Computed values

[r²SCAN] Cu on a Si site at the Si-terminated CoSi2(111)/N-terminated wurtzite AlN(000-1) coincidence interface, substituting for Si 2.3 Å from the interface plane, one solute atom per 1.10 nm², matched at 9:13 surface cells, rotated by 13.9°, AlN strained by 0.7% and 0.7% (remark: not checked against measurements; an idealized interface, with no sites tried inside the AlN): segregation energy from substitutional solution in the CoSi2 bulk (negative when the solute is bound) = -0.86 eV
[r2SCAN on HSE06 geometries] wurtzite AlN in P63mc, Re on Al's site, charge +2, spin 1, about C3v symmetry, nucleus: Al with 4 N at 1.87 to 1.96 Å, 3.22 Å from the atom with the most spin, mean of 3 alike (remark: the isotropic part lacks core polarization): isotropic ²⁷Al HFCC = 8.92 MHz, ²⁷Al anisotropic hyperfine constant b (A∥ = a + 2b) = 1.39 MHz
[r2SCAN+rVV10] clean Ta(110) surface, band of the symmetric Ta-C stretch of CH bonded to two C and two Ta (mixed with the skeletal bend at CH bonded to two C and two Ta; the higher in wavenumber of 2 such; one mode per cell) at the reacting site after the step RuCp2 → Ru(C5H5)* + C5H5*, simulation cell of 1.2 nm² (remark: not checked against measurements; the product may have lower forms): surface-normal component of the infrared intensity per cell = 0.3 km/mol
[r2SCAN+rVV10] perovskite BaZrO3 with 2 Ta for Zr and 1 Ba vacancy in 8 formula units, lowest arrangement found, stress-free, space group R-3m (remark: not checked against measurements): effective CN of Zr atoms = 5.9, maximum Zr displacement from the ideal position = 0.06 Å, average bond length at the Ta sites = 2.001 Å, minimum bond length around Ta = 1.992 Å, effective CN of Ta atoms = 6, maximum Ta displacement from the ideal position = 0.01 Å